Within HSE06+D3, anti-bixbyite magnesium nitride is found to have a V/N of 11.7 Å³ per atom. Within r2SCAN, of the electrons alone, at long wavelengths, SrScO(BO3) in Pnma is found to have a refractive index anisotropy (Δn) of 0.028 and a refractive index (RI) of 1.820. tristrontium silicate in P4/ncc was studied in time-dependent r2SCAN, where its main EELS peak energy (TDDFT) equals 32.3 eV. Li1 Mg6 Rh2 in P4_2/mnm was studied in isotropic Eliashberg theory in r2SCAN, where its r2SCAN superconducting transition temperature from isotropic Eliashberg theory including any spin-orbit correction equals 0.0 K.